DFT results

tetragonal NbNi in P4/mmm, #123, in the NbPt lattice by LDA -> net moment 0.00 μB per atom
monoclinic InGaSTe₂ in Cc, #9, ε_biax = -1.5% in the (001) plane by HSE06 -> computed smallest direct gap 2.094 eV
orthorhombic In₃BP₄ in Amm2, #38 by GFN1-xTB (tight binding) -> lowest optical phonon at the zone centre (negative if imaginary) -102.1 cm⁻¹
orthorhombic CdHg₄S₂Se₃ in Imm2, #44 by PBEsol (remark: without LO-TO splitting) -> top optical phonon 252 cm⁻¹
tetragonal CaCdMgSi₂ in I4̄m2, #119 by MS-PBEl -> density of states within about 0.2 eV of the Fermi level 0.291 states/eV per atom
tetragonal MoFe₂GaN in P4/mmm, #123 by PBEsol -> bulk modulus 225 GPa
hexagonal LaZr₃ in P6̄m2, #187 by PBEsol (remark: without LO-TO splitting) -> top optical phonon 164 cm⁻¹
rhombohedral Y₂Rh₃Cu in R3̄m, #166 by PBEsol -> volume 16.8 Å³ per atom
hexagonal CsCdP in P6₃/mmc, #194 by r2SCAN+rVV10+SOC -> volume 32.0 Å³ per atom
Cu2HgSiSe4 in I-42m by HSE06 -> energy of formation -0.42 eV per atom
tetragonal Mg₂Ru₂P in P4/mbm, #127 by PBEsol -> bulk modulus 143 GPa
monoclinic LiAg₂La₃O₆ in C2/m, #12 by HSE06 -> computed band gap 4.37 eV
tetragonal TaCo₂Ga in I4/mmm, #139 by r²SCAN -> density of states within about 0.4 eV of the Fermi level 0.219 states/eV per atom, spin polarisation near the Fermi level 87.46 %, largest spin moment on one atom 1.153 μB
tetragonal CsKSe in P4₂/mmc, #131 by PBEsol -> elastic Debye temperature 120.5 K
rhombohedral Ni₅AuSn₆ in R3̄, #148 by r2SCAN+SOC -> density of states within about 0.4 eV of the Fermi level 0.456 states/eV per atom
rhombohedral Ga₂AlB₂P₅ in R3m, #160, in the Ga₂AlB₂As₅ lattice by r2SCAN0+SOC -> computed smallest direct gap 2.259 eV